[HISS] substitutional Al on the Si site near the interface of SiO2 on the polar faces of Al0.25Ga0.75N, 5.7 Å from the N-face Al0.25Ga0.75N (000-1) interface (interface 2) into the amorphous SiO2, bonded to 4 O (remark: one site in one model; shallow levels aren't counted; includes a wider rearrangement of the stack): charge state with minimum formation energy at the Al0.25Ga0.75N VBM = 2 e, favored charge state under n-type-limit conditions, EF = EC of Al0.25Ga0.75N = -1 e